Formula; Theory; Remark; Result
Ti(CH3)Cp adsorbed on Al-terminated Al3Ti(110); rev-vdW-DF2; -; "shortest adsorbate-surface Ti-Ti bond length 2.77 Å; d(Ti_ads–Al_surf), shortest 2.78 Å; d(C_ads–Al_surf), shortest 2.14 Å; longest titanium-carbon bond length in the adsorbate 2.43 Å; max. C-C bond length (adsorbate) 1.43 Å"
TiHBr3 adsorbed on an aluminum-terminated γ-TiAl(110) slab; rev-vdW-DF2; -; "shortest adsorbate-surface Ti-Ti bond length 2.74 Å; d(Ti_ads–Al_surf), shortest 2.80 Å; d(Br_ads–Al_surf), shortest 2.50 Å; d(H_ads–Al_surf), shortest 1.73 Å; longest titanium-bromine bond length in the adsorbate 2.65 Å; Ti-H bond length of the adsorbed species 1.84 Å"
Ti(N(CH3)2) on the Si/Ti-terminated Ti5Si3(0001) surface; rev-vdW-DF2; the program warned about an electronic state; "shortest adsorbate-surface Ti-Ti bond length 2.55 Å; d(Ti_ads–Si_surf), shortest 2.56 Å; d(N_ads–Ti_surf), shortest 2.19 Å; d(C_ads–Ti_surf), shortest 2.51 Å; d(H_ads–Ti_surf), shortest 2.02 Å; Ti-N bond length of the adsorbed species 2.10 Å"
TiCp(NH)Cl3 adsorbed on N/Ti-terminated TiN(100); rev-vdW-DF2; -; "shortest adsorbate-surface Ti-Ti bond length 3.37 Å; d(Cl_ads–Ti_surf), shortest 2.49 Å; d(N_ads–Ti_surf), shortest 2.04 Å; longest titanium-carbon bond length in the adsorbate 2.41 Å; max. C-C bond length (adsorbate) 1.42 Å; longest titanium-chlorine bond length in the adsorbate 2.60 Å"